RPBE//rev-vdW-DF2 run on reaction MoCp2Cl2* → Mo(cyclo[CCHCHCHCH])CpCl2* + H* on Mo(110) precovered with 11.4 O per nm², surface cell area 1.75 nm² (remark: the layer has a lower arrangement that the search missed; the layer rearranges into a higher form than its reference, and a lower one may exist; it binds differently on the clean surface) finished: ΔE_a,app (covered − clean), with gas-phase reference states = 1.37 eV